Calculated properties

formula & system & theory & remark & O 1s XPS binding energy shift (initial-state approximation) referenced to the mean of all O sites in the defect-free film [eV] & change in the atom's initial-state O 1s binding energy on introducing the defect [eV] \\
\hline
amorphous multicomponent oxide with In, Ga and Zn cations in a mole ratio of 4:2:3 & O atom (bonded to 2 In and 2 Ga; 3.08 Å from the defect) at an O vacancy with one H 2.7 Å away (charge -1; as H on metal; the missing O was bonded to 1 In, 1 Ga and 1 Zn; the metals nearest to the vacant site are Zn at 1.8 Å, In at 1.8 Å, In at 2.8 Å, In at 2.9 Å and Ga at 3.1 Å) & r2SCAN & not checked against measurements; a learned potential made the glass; metals trap two of the electrons, and in HSE06 such forms are almost never as stable as charge +1; without the cell's charged background, about 0.2 eV higher per unit of positive charge; with the core hole its sign may differ & 0.68 & 0.12 \\
amorphous In-Ga-O with In:Ga = 2:1 & O atom (bonded to 2 In and 1 Ga; 3.19 Å from the defect) at interstitial H (charge -1; as H on metal; nearest metals In at 1.9 Å, In at 1.9 Å, Ga at 2.6 Å, In at 3.2 Å and Ga at 3.3 Å) & r2SCAN & not checked against measurements; a learned potential made the glass; usually not the lowest form at this charge; includes a lasting rearrangement of the glass; without the cell's charged background, about 0.2 eV higher per unit of positive charge; with the core hole its sign may differ & -0.49 & -0.09 \\
amorphous multicomponent oxide with In, Ga and Zn cations in a mole ratio of 3:1:1 & O atom (bonded to 3 In and 1 Ga; 3.30 Å from the defect) at an O vacancy (charge +2; the missing O was bonded to 2 In and 1 Ga; nearest metals Ga at 2.1 Å, In at 2.2 Å, In at 2.3 Å, In at 3.1 Å and Zn at 3.4 Å) & r2SCAN & not checked against measurements; a learned potential made the glass; without the cell's charged background, about 0.2 eV higher per unit of positive charge; with the core hole its sign may differ & 0.28 & 0.04 \\
amorphous Ga-Zn oxide (Ga:Zn = 1:2) & O atom (bonded to 3 Zn; 2.64 Å from the defect) at an O vacancy holding one H (charge -1; as H on metal; the missing O was bonded to 1 Ga and 3 Zn; nearest metals Zn at 1.3 Å, Ga at 1.7 Å, Zn at 2.0 Å, Zn at 2.1 Å and Zn at 3.2 Å) & r2SCAN & not checked against measurements; a learned potential made the glass; it may ionize in a larger cell; metals trap two of the electrons, and in HSE06 such forms are almost never as stable as charge +1; without the cell's charged background, about 0.2 eV higher per unit of positive charge; with the core hole its sign may differ & -0.64 & -0.11 \\